[r2SCAN meta-GGA] InGaZnO4 (amorphous, quench rate = 3 K/ps), O atom (neighbours Ga at 1.86 Å (which has 4 O), Ga at 1.98 Å (5 O), In at 2.23 Å (5 O), In at 2.26 Å (5 O); 2.31 Å from the defect) at an O vacancy holding one H (charge +1; as H on metal; the missing O was bonded to 3 In; nearest metals In at 1.9 Å, In at 2.2 Å, In at 2.3 Å, Ga at 2.9 Å and Ga at 3.5 Å) (remark: not checked against measurements; a learned potential made the glass; without the cell's charged background, about 0.2 eV higher per unit of positive charge; with the core hole its sign may differ): initial-state chemical shift of the O 1s binding energy from its mean in the defect-free film = 0.48 eV, O 1s binding energy shift in the initial-state approximation, relative to the same atom without the defect = 0.72 eV